{"formula": "Li₇NbO₆", "sg": "R3, no. 146", "xc": "r2SCAN", "remark": "signs depend on the cell's orientation", "ionic part of the EO coefficient r22 [pm/V]": 0.57, "ionic part of the EO coefficient r33 [pm/V]": 0.76, "ionic part of the EO coefficient r51 [pm/V]": 0.45, "ionic part of the EO coefficient r41 [pm/V]": -0.23, "ionic part of the EO coefficient r11 [pm/V]": 0.03, "ionic part of the EO coefficient r13 [pm/V]": 0.06}
{"formula": "MgScO(BO₃)", "sg": "Pmc2₁, no. 26", "xc": "r2SCAN", "remark": "signs depend on the cell's orientation", "ionic part of the EO coefficient r33 [pm/V]": -1.48, "ionic part of the EO coefficient r51 [pm/V]": 0.36, "ionic part of the EO coefficient r42 [pm/V]": -0.67, "ionic part of the EO coefficient r13 [pm/V]": 0.19, "ionic part of the EO coefficient r23 [pm/V]": -0.03}
{"formula": "GaHfSbO₆", "sg": "P4₂nm, no. 102", "xc": "r2SCAN", "remark": "signs depend on the cell's orientation", "ionic part of the EO coefficient r33 [pm/V]": -0.57, "ionic part of the EO coefficient r51 [pm/V]": -0.05, "ionic part of the EO coefficient r13 [pm/V]": -0.04}
{"formula": "ZnO (zinc(II) oxide)", "sg": "P6₃mc, no. 186", "xc": "r2SCAN", "remark": "signs depend on the cell's orientation", "ionic part of the EO coefficient r33 [pm/V]": -0.59, "ionic part of the EO coefficient r13 [pm/V]": 0.00, "ionic part of the EO coefficient r51 [pm/V]": 0.18}
{"formula": "NaOCN (sodium cyanate)", "sg": "R3m, no. 160", "xc": "r2SCAN", "remark": "signs depend on the cell's orientation", "ionic part of the EO coefficient r33 [pm/V]": 0.32, "ionic part of the EO coefficient r51 [pm/V]": 0.52, "ionic part of the EO coefficient r22 [pm/V]": 0.18, "ionic part of the EO coefficient r13 [pm/V]": 0.19}
{"formula": "Sr₄Bi₆O₁₉", "sg": "I23, no. 197", "xc": "r2SCAN", "remark": "signs depend on the cell's orientation", "ionic part of the EO coefficient r41 [pm/V]": 0.67}
{"formula": "Y4Al4O11", "sg": "Pm", "xc": "r2SCAN", "remark": "signs depend on the cell's orientation", "ionic part of the EO coefficient r11 [pm/V]": -5.06, "ionic part of the EO coefficient r33 [pm/V]": 3.21, "ionic part of the EO coefficient r31 [pm/V]": -1.74, "ionic part of the EO coefficient r51 [pm/V]": 0.26, "ionic part of the EO coefficient r13 [pm/V]": -0.12, "ionic part of the EO coefficient r53 [pm/V]": -0.39}
{"formula": "Sr3LaNb3O12", "sg": "R3", "xc": "r2SCAN", "remark": "signs depend on the cell's orientation", "ionic part of the EO coefficient r11 [pm/V]": -4.70, "ionic part of the EO coefficient r33 [pm/V]": 2.86, "ionic part of the EO coefficient r51 [pm/V]": 2.98, "ionic part of the EO coefficient r22 [pm/V]": 1.47, "ionic part of the EO coefficient r13 [pm/V]": 1.08, "ionic part of the EO coefficient r41 [pm/V]": -1.14}
{"formula": "CaGa₂O₄ (calcium gallate)", "sg": "Pna2₁, no. 33", "xc": "r2SCAN", "remark": "signs depend on the cell's orientation", "ionic part of the EO coefficient r13 [pm/V]": 1.05, "ionic part of the EO coefficient r23 [pm/V]": 0.42, "ionic part of the EO coefficient r42 [pm/V]": 0.39, "ionic part of the EO coefficient r33 [pm/V]": 0.33, "ionic part of the EO coefficient r51 [pm/V]": 0.17}
{"formula": "Ag₃PtF₇", "sg": "Cm, no. 8", "xc": "r2SCAN", "remark": "signs depend on the cell's orientation", "ionic part of the EO coefficient r31 [pm/V]": 0.93, "ionic part of the EO coefficient r53 [pm/V]": -0.21, "ionic part of the EO coefficient r33 [pm/V]": -1.45, "ionic part of the EO coefficient r51 [pm/V]": -0.73, "ionic part of the EO coefficient r13 [pm/V]": -0.03, "ionic part of the EO coefficient r62 [pm/V]": 1.23}
{"formula": "GeS", "sg": "Imm2", "xc": "r2SCAN and r2SCAN+rVV10", "remark": "signs depend on the cell's orientation", "ionic part of the EO coefficient r23 [pm/V]": 9.80, "ionic part of the EO coefficient r33 [pm/V]": -3.81, "ionic part of the EO coefficient r51 [pm/V]": -3.03, "ionic part of the EO coefficient r13 [pm/V]": -1.94, "ionic part of the EO coefficient r42 [pm/V]": -0.20}
{"formula": "COS", "sg": "R3m", "xc": "r2SCAN and r2SCAN+rVV10", "remark": "signs depend on the cell's orientation", "ionic part of the EO coefficient r51 [pm/V]": 2.14, "ionic part of the EO coefficient r13 [pm/V]": -0.40, "ionic part of the EO coefficient r22 [pm/V]": 0.05, "ionic part of the EO coefficient r33 [pm/V]": 0.21}
{"formula": "chalcopyrite BeSnAs₂", "xc": "r2SCAN", "remark": "signs depend on the cell's orientation", "ionic part of the EO coefficient r63 [pm/V]": -0.03, "ionic part of the EO coefficient r41 [pm/V]": 0.62}
{"formula": "Ca4BiPO", "sg": "I4mm", "xc": "r2SCAN", "remark": "signs depend on the cell's orientation", "ionic part of the EO coefficient r13 [pm/V]": 1.45, "ionic part of the EO coefficient r33 [pm/V]": 0.08, "ionic part of the EO coefficient r51 [pm/V]": -0.03}
{"formula": "AlSiP", "sg": "P3m1, no. 156", "xc": "r2SCAN", "remark": "signs depend on the cell's orientation", "ionic part of the EO coefficient r33 [pm/V]": -0.79, "ionic part of the EO coefficient r13 [pm/V]": 0.10, "ionic part of the EO coefficient r51 [pm/V]": 0.16, "ionic part of the EO coefficient r22 [pm/V]": 0.25}
{"formula": "YAgTeSe", "sg": "P21", "xc": "r2SCAN and r2SCAN+rVV10", "remark": "signs depend on the cell's orientation", "ionic part of the EO coefficient r22 [pm/V]": -0.21, "ionic part of the EO coefficient r43 [pm/V]": 0.92, "ionic part of the EO coefficient r61 [pm/V]": -0.38, "ionic part of the EO coefficient r32 [pm/V]": 0.57, "ionic part of the EO coefficient r12 [pm/V]": 0.16, "ionic part of the EO coefficient r63 [pm/V]": -0.32}